DFT results

formula, space group, case, theory, remark, result
clean monoclinic ZrO2(-111), -, "ordered monolayer of the carboxylic acid C11H5F17O2 (R-COOH → RCOO* + H*, R = 1H,1H,2H,2H-perfluorodecyl, H* on a surface anion), 2.25 molecules per nm², 1 per cell", rev-vdW-DF2, not checked against measurements, "ΔE_rxn per molecule (vs uncoated surface + gas, negative if favourable) -2.95 eV; energy change per unit area on reaction of the gas with the uncoated surface (negative if energy is released) -6.6 eV/nm²"
amorphous Si3N4 functionalized with NH2 (4.3/nm²) and NH (4.3/nm²), -, "etch step (*N)3SiF + HF(g) + NH3(g) → (*N)2SiF2 + *NH + NH3(g) (HF breaking the Si-N back bond, with NH3 as the proton's relay), at the Si that starts bonded to F at 1.61, N at 1.74, N at 1.74 and N at 1.75 Å, whose 1.74 Å bond breaks, 1.16 nm² cell", r2SCAN+rVV10, "its edge-sharing tetrahedra may be unusually reactive; one patch of a glass that a learned potential made; one site of one small amorphous model; the surface is metastable, as it has a lower form", ZPE contribution to the overall reaction energy (reactants and products both separated) 0.13 eV
gaseous 1-dimethylamino-2-methyl-2-propanol (Hdmamp), -, "C atom (bonded to 3 H and C; one of 2 alike), isolated molecule", HSE06 ΔSCF on r2SCAN+rVV10 geometries, -, "C 1s BE (vs. E_vac, one-point calibration to experiment) 290.32 eV; C 1s BE shift from C with 4 bonded H neighbors in CH4 vapor -0.52 eV"
diamond cubic Si, -, "vanadium substitutional, charge 0, spin 1/2, about D2d symmetry, nucleus: Si with 4 Si at 2.36 Å, 5.94 Å from the atom with the most spin, mean of 4 alike", r2SCAN on HSE06 geometries, the ground state is unsure; sensitive to the k-mesh; the isotropic part lacks core polarization, ²⁹Si Fermi contact term 3.57 MHz; ²⁹Si anisotropic hyperfine parameter b (with A∥ = a + 2b) 0.92 MHz
gas-phase dissociative electron attachment e⁻ + ReO(NMe2) → ReO + NMe2⁻, -, -, PBE0-D3(BJ)//ωB97X-D3(BJ), not checked against measurements; a ground state's spin is unsure; lacks the spin-orbit correction, thermochemical onset at 0 K 3.55 eV
gas-phase EI fragmentation pathway GaF2Br + e⁻ → GaF2 + Br⁺ + 2e⁻, -, -, r2SCAN-D4//ωB97X-D3(BJ), not checked against measurements, thermochemical onset at 0 K 15.35 eV
Se-substitutional Sn in freestanding ML 1T-PtSe2, -, -, rev-vdW-DF2, not checked against measurements, formation energy when neutral (from α-Sn and solid Se) 1.25 eV
shorted FeCAP made of (001)-oriented Pca21 Hf0.5Zr0.5O2 and W(110) electrodes, -, "8 cation planes thick, ordered alloy, bcc W strained to fit the film, abrupt single-domain model, polarization counted from cubic fluorite, with Nb in place of all the outermost cations and 1/2 O added for each outermost cation at its top interface, polarized away from the top interface, planes counted from the interface that the polarization points away from", r2SCAN+rVV10, not checked against measurements, out-of-plane polar off-centering of cations relative to anions in cation plane 7 0.31 Å
protonolysis reaction SiH3N(CH3)2(g) + CH3OH(g) → SiH3OCH3(g) + HN(CH3)2(g), -, -, transition-state theory with Eckart tunneling on ωB97M-V//ωB97X-D3(BJ), this method missed its lab check on rates, "log10 k at 100 °C (high-pressure limit, k in cm³ molecule⁻¹ s⁻¹) -22.2; log10 k at 200 °C (high-pressure limit, k in cm³ molecule⁻¹ s⁻¹) -20.7; log10 k at 300 °C (high-pressure limit, k in cm³ molecule⁻¹ s⁻¹) -19.6; log10 k at 400 °C (high-pressure limit, k in cm³ molecule⁻¹ s⁻¹) -18.9"
homogeneous gas reaction in which PtF6 and Al(CH3)3 swap ligands to yield Pt(CH3)F5 and Al(CH3)2F, -, -, PBE0-D3(BJ)//ωB97X-D3(BJ), "not checked against measurements; a species has a lower, rearranged form; strong spin-orbit coupling is left out; a species is a high-lying triplet, not what would really form", ΔH_rxn at 298 K -293.2 kJ mol⁻¹
unpassivated GaN(10-10) surface, -, "reaction HfCl4 → HfCl3* + Cl* (dissociative adsorption), 0.99 nm² cell", r2SCAN+rVV10, this method missed its lab check on barriers, activation energy from the adsorbed state 0.31 eV; ΔETS with reactants at infinite separation as reference -3.65 eV; reverse barrier 0.02 eV
gas-phase dissociation ZrEt⁺ (rearranged) → Zr + C2H5⁺, -, -, ωB97M-V//ωB97X-D3(BJ), not checked against measurements; an atom's spin-orbit lowering may be too small, energy of dissociation at 0 K 4.55 eV
amorphous In-Zn oxide (In:Zn = 1:5), -, "O atom (bonded to 1 In and 3 Zn; 3.01 Å from the defect) at an O vacancy holding one H (charge -1; as H on metal; the missing O was bonded to 4 Zn; nearest metals Zn at 1.8 Å, Zn at 1.9 Å, Zn at 2.2 Å, Zn at 2.8 Å and Zn at 3.4 Å)", r2SCAN, "such values missed their lab check; a learned potential made the glass; it may ionize in a larger cell; metals trap two of the electrons, and in HSE06 such forms are almost never as stable as charge +1", ¹⁷O C_Q -1.80 MHz; asymmetry parameter η of the electric field gradient tensor 0.44
"AlH(N(CH3)2) on RuAl(100), Al termination", -, -, RPBE//rev-vdW-DF2, the same calculation in rev-vdW-DF2 missed its lab check, "ΔEf [Al(s), CH4(g), NH3(g), H2(g) reference] 1.55 eV"
complexation reaction [Zr(O2)(OH)2(H2O)2] + H2O2 → [Zr(O2)2(H2O)4] in water, -, "ligand, in any protonation state: peroxide", ωB97M-V/SMD//B3LYP-D4 with 12 explicit outer waters plus a DLPNO-CCSD(T) correction found without them, "not checked against measurements, and ωB97M-V/SMD's mean absolute error on binding constants is 1.8 log units", log10 equilibrium constant (25 °C) 14.1
Ni, Fm-3m, "solute Ag on the (111) surface, unreconstructed, with the B step (close-packed, with a triangular microfacet), on the vicinal (332) surface with terraces 11.3 Å wide, one Ag per 7.3 Å of step, with Ag as an adatom on the terrace, in an fcc hollow", PBEsol, -, μ(Ag) 0.0 Bohr magnetons
amorphous SiO2 with 4.1 OH per nm², -, "adsorbed product of the step O-H* + SiMe3(NEt2) → O-SiMe2(NEt2)* + CH4, coverage 0.69 per nm²", r2SCAN on r2SCAN+rVV10 geometries, "one small patch, and a learned potential made the glass; the surface is metastable, as it has a lower form; the product may have lower forms", E_vac(with adsorbate) − E_vac(without adsorbate) -0.37 eV
BH2OH adsorbed on Ru(0001), -, -, rev-vdW-DF2, -, minimum adsorbate–surface B–Ru distance 2.17 Å; minimum adsorbate–surface H–Ru distance 1.76 Å; minimum adsorbate–surface O–Ru distance 2.38 Å; adsorbate B–H bond length 1.38 Å; adsorbate B–O bond length 1.42 Å; adsorbate O–H bond length 0.98 Å
α-Ti, P63/mmc, "Au migration by the vacancy mechanism, path: the lowest for long-range travel within one plane, on Ti's site, paired with a vacancy of Ti", RPBE, -, diffusion energy barrier 0.77 eV
amorphous oxide with a metal composition of In:Ga:Zn = 1:3:6, -, "Ga atom (neighbours O at 1.79, 1.86, 1.88 and 1.88 Å; nearest metal Zn at 2.83 Å; 2.54 Å from the defect) at interstitial H (charge 0; as H on metal; nearest metals Ga at 1.8 Å, Ga at 2.5 Å, Zn at 2.7 Å, Zn at 3.1 Å and Zn at 3.3 Å)", r2SCAN, a learned potential made the glass; this method's Ga and In couplings were 30 to 70% too small in two measured radicals; the isotropic part lacks core polarization; this form is never the stable one in HSE06, "isotropic ⁶⁹Ga hyperfine interaction A_iso -39.1 MHz; principal hyperfine parameter Aii(⁶⁹Ga), smallest by absolute value -37.9 MHz; intermediate-magnitude principal value of the ⁶⁹Ga hyperfine tensor -39.2 MHz; ⁶⁹Ga hyperfine tensor eigenvalue of greatest magnitude -40.2 MHz"
SO2 on a distorted clean cubic TaN(100) surface, -, "coverage 0.65 per nm², intact", r2SCAN+rVV10, "distant slab atoms move, so it may depend on the cell's size; the thin slab distorts; the surface is metastable, as it has a lower form", "shortest S-Ta bond length between adsorbate and surface 2.59 Å; shortest O-Ta bond length between adsorbate and surface 2.10 Å; largest S-O bond length change, adsorbed minus free molecule 0.181 Å"
"near-interface Si dangling bond (back bonds: 2 N, 1 O) in Si2N2O on Si(001)", -, "3.5 Å into the amorphous Si2N2O from interface 1, total charge 0, reaction: Si• + HCl → Si-Cl + H", HISS, "one path at one site in one model; an end point may not be fully relaxed; more than one step, with one saddle converged; not checked against measurements", "ETS − E(DB⁰) − E(HCl, gas) 1.44 eV"
gaseous CHF2, -, name: difluoromethyl radical, ωB97M-V//ωB97X-D3(BJ), -, C(2p) character of the attached electron's orbital at the anion's equilibrium geometry 56 %; C(2s) character of the attached electron's orbital at the anion's equilibrium geometry 18 %; F(2p) character of the attached electron's orbital at the anion's equilibrium geometry 18 %; portion of the geometry-optimised anion's extra-electron orbital falling outside the shells occupied in the free atoms 5 %; root-mean-square (RMS) radius of the orbital occupied by the extra electron in the geometry-optimized anion 1.4 Å
gas-phase dissociation SnCl2(NMe2)2⁺ → SnCl2(NMe2)⁺ + NMe2, -, -, ωB97M-V//ωB97X-D3(BJ), not checked against measurements, energy of dissociation at 0 K 2.31 eV
TiN(100) (clean surface), -, "reaction Ru(tmm)(CO)3 → Ru(tmm)(CO)2* + CO* (Ru(tmm)(CO)3 = tricarbonyl(trimethylenemethane)ruthenium) at a full inhibitor layer of pivalic acid (bound by tBuCOOH → C5H9O2* + ½ H2; 3.9 per nm²), 1.78 nm² cell, gas at 10 Pa", transition-state theory on rev-vdW-DF2//r2SCAN+rVV10, "not checked against measurements; from a constrained structure, not a true saddle; its electronic state is in doubt; the final products' energy is unknown; the reference layer relaxed to a lower form; with estimated vibrations", "log10 of net reaction events per site per second at 150 °C, disregarding competing reactions -72.3; log10 of net reaction events per site per second at 250 °C, disregarding competing reactions -59.0; log10 of net reaction events per site per second at 350 °C, disregarding competing reactions -49.9"
amorphous oxide with a metal composition of In:Ga:Zn = 1:2:1, -, "O atom (neighbours Ga at 1.84 Å (which has 5 O), Ga at 1.85 Å (4 O), Zn at 2.16 Å (5 O), Zn at 2.44 Å (5 O)), defect-free, quenched sample 1, 1 eV broadening, energy scale calibrated to ZnO's measured peak", LAK with a full core hole on r2SCAN geometries, not checked against measurements; a learned potential made the glass, peak photoabsorption cross section in the single-peaked O K-edge spectrum 1.26 Mb
gas-phase reaction TaH2 → TaH + H, -, -, a collision-limit estimate on ωB97M(2)//PBE0-D3(BJ), not checked against measurements; spin-orbit coupling is treated only roughly; a ground state's spin is unsure, upper limit of log10 k∞ (k∞ in s⁻¹) at 200 °C -18.2; upper limit of log10 k∞ (k∞ in s⁻¹) at 300 °C -12.4; upper limit of log10 k∞ (k∞ in s⁻¹) at 400 °C -8.3
gas-phase dissociation GaH2Ph → GaHPh + H, -, -, ωB97M-V//ωB97X-D3(BJ), not checked against measurements, "bond strength (BDE, 0 K) 3.46 eV"
180° domain wall on (010) in ferroelectric orthorhombic Pca2_1 HfO2 with N substituted for O at the wall, -, "with the tetragonal pattern reversed and the polar layers in register, which is locally Pbca, at +1% biaxial strain across the polar axis, charge -1, defect at (0.25, 0.25, 0.25) of the non-polar parent's cell, 4-fold O site, one defect per 53 Å² of wall", PBEsol on r2SCAN+rVV10 geometries, "not checked against measurements; uncorrected for its images' field, which can attract the wall", "binding energy of the defect to the domain wall, positive for attraction 0.018 eV; magnitude of the defect energy difference between the two domains 0.000 eV"
polar orthorhombic (Pca21) HfO2 with N on 3.12% of the anion sites and compensating vacancies on 1.56% of the O sites, -, "stress-free, Hf32O61N2 cell", PBEsol, not checked against measurements, lattice parameter a 5.224 Å; b-axis lattice parameter 5.020 Å; lattice constant c 5.060 Å
AlF3(a) → AlF2(a) + F(a) on CoAl(110)-Al/Co, -, -, harmonic transition-state theory on r2SCAN+rVV10//rev-vdW-DF2, the same calculation in rev-vdW-DF2 missed its lab check on barriers; the slab's lower magnetic state isn't used, "log10 kf(200 °C) in s⁻¹ 7.5; log10 kf(300 °C) in s⁻¹ 8.5; log10 kf(400 °C) in s⁻¹ 9.2; log10 of the reverse rate constant in s⁻¹ at 300 °C, per site at unit coverages 11.8; log10 γ at 300 °C, γ = reaction probability per gas-surface collision 0.0"
dissociation of adsorbed CHCO into adsorbed CHC and O on Mo(321), -, -, RPBE//rev-vdW-DF2, not checked against measurements, reaction energy with each species adsorbed separately -1.57 eV